DFT results

According to r2SCAN+rVV10, the reaction N-SiH(NMe2)2* + NH2 → N-SiH(NH2)(NMe2)* + NMe2 (ligand's substitution by a radical; following N-H* + SiH(NMe2)3 → N-SiH(NMe2)2* + HNMe2; the grafted Si is bonded to one NH of the surface) on β-Si3N4(0001) with 6.0 NH2 and 6.0 NH per nm² (1.50 nm² cell) (remark: not checked against measurements; an electron probably moves on adsorption; the surface has already gained unpaired spins) has an adsorption energy prior to reaction, negative for binding of -0.64 eV. According to HSE06-D3(BJ)//r2SCAN+rVV10, the reaction O-AlMe(OiPr)* + H2O2 → O-Al(OMe)(OiPr)* + H2O (oxidant's insertion; following O-H* + AlMe2(OiPr) → O-AlMe(OiPr)* + CH4; the grafted Al is bonded to one O and one OH of the surface) on hydroxylated alpha-Al$_2$O$_3$ (0001) surface with 15.3 bridging OH groups per square nanometre (lateral cell area of 1.37 nm²) (remark: not checked against measurements) has an adsorption energy prior to reaction, negative for binding of -0.94 eV, a reaction energy ΔE, separated reactants → separated products of -3.95 eV, an energy of the adsorbed products relative to the separated reactants, before desorption of -4.63 eV and a desorption energy E$_{des}$ (gaseous product) of 0.68 eV. At the RPBE//r2SCAN+rVV10 level, the etch step (*Ge)GeCl3 + H2O(g) → *GeH + GeCl3(OH)(g) (H2O breaking the last Ge-Ge back bond) on hydrogen-terminated germanium (111) with one Ge-H bond per top-layer atom (1.25 nm² slab model) (remark: not checked against measurements) shows a pre-reaction adsorption energy (negative = favorable) of 0.03 eV, an overall reaction energy (isolated reactants to isolated products) of 0.25 eV, a reaction energy before product desorption (relative to isolated reactants) of 0.43 eV and a desorption energy E$_{des}$ of the volatile product of -0.18 eV. At the rev-vdW-DF2//r2SCAN+rVV10 level, the reaction O-Mn(iPr-amd)* + H2O → O-Mn(OH)* + HiPr-amd (co-reactant's ligand exchange; following O-H* + Mn(iPr-amd)2 → O-Mn(iPr-amd)* + HiPr-amd; the grafted Mn is bonded to one O and one OH of the surface; iPr-amd = N,N'-diisopropylacetamidinato) on hydroxylated α-cristobalite SiO$_2$(101) with 4.9 single silanols per nm² (lateral cell area of 1.63 nm²) (remark: not checked against measurements) shows an adsorption energy prior to reaction, negative for binding of -0.78 eV, a reaction energy ΔE, separated reactants → separated products of 0.57 eV, a reaction energy at the most stable site found, from separated reactants to separated products of 0.42 eV, an energy of the adsorbed products relative to the separated reactants, before desorption of -1.00 eV and a desorption energy E$_{des}$ (gaseous product) of 1.58 eV. At the HSE06-D3(BJ)//r2SCAN+rVV10 level, the reaction Si3H8(g) → Si2H5* + SiH3* (dissociative adsorption; Si2H5 goes to the Si adatom and SiH3 to the Si rest atom) at an adatom and the nearest rest atom (bare Si and bare Si) on clean Si(111)-2×2 adatom model (lateral cell size 1.54 nm²) (remark: not checked against measurements) shows an adsorption energy prior to reaction (negative values indicate binding) of -0.75 eV and a final-state energy referenced to the separated reactants of -2.50 eV. According to RPBE//r2SCAN+rVV10, the ligand transfer Cl* + Si(CH3)3(NMe2) → NMe2* + SiCl(CH3)3, which hands NMe2 to a top Mg atom (originally bonded to 5 Cl) on MgCl$_2$ (10-14) surface (A = 1.56 nm² per surface cell) (remark: not checked against measurements) has a pre-reaction adsorption energy, negative for a bound state of 0.11 eV, an overall reaction energy, separated reactants to separated products of 0.50 eV and a ΔE from separated reactants to adsorbed products, prior to desorption of 1.99 eV. At the r2SCAN+rVV10 level, the etch step PF3(g) → F (on 2 Zr) + PF2 (on 1 O and 1 Zr), with the surface's Zr-O parted (PF3 breaking its P-F bond) on clean (001)-oriented slab of monoclinic ZrO$_2$ (A = 1.07 nm² per surface cell) (remark: not checked against measurements; the surface is metastable, as it has a lower form) shows a pre-reaction adsorption energy, negative for a bound state of -0.82 eV and an energy of reaction, separated reactants to product of -3.16 eV. According to ωB97M-V//r2SCAN+rVV10, the ligand transfer Cl* + HBr → Br* + HCl, which hands Br to a top Cu atom (originally bonded to 3 Cl) on CuCl(110) (1.60 nm² cell) (remark: not checked against measurements; the whole slab distorted, so it may not be the real surface) has a pre-reaction adsorption energy, negative for a bound state of -0.29 eV, an overall reaction energy, separated reactants to separated products of -0.27 eV, a ΔE from separated reactants to adsorbed products, prior to desorption of -0.56 eV and a desorption energy of the product molecule of 0.28 eV. According to r2SCAN+rVV10, the reaction O-Hf(NEtMe)3* + H2O → O-Hf(NEtMe)2(OH)* + HNEtMe (co-reactant's ligand exchange; following O-H* + Hf(NEtMe)4 → O-Hf(NEtMe)3* + HNEtMe; the grafted Hf is bonded to two O of the surface) on amorphous InGaZnO4 with 6.9 OH per nm² (1.16 nm² cell) (remark: not checked against measurements; one patch of a glass that a learned potential made; the reference surface relaxed to a lower form) has an adsorption energy prior to reaction, negative for binding of -0.95 eV, a reaction energy ΔE, separated reactants → separated products of -0.29 eV, a reaction energy at the most stable site found, from separated reactants to separated products of -0.78 eV, an energy of the adsorbed products relative to the separated reactants, before desorption of -1.29 eV and a desorption energy E$_{des}$ (gaseous product) of 1.00 eV.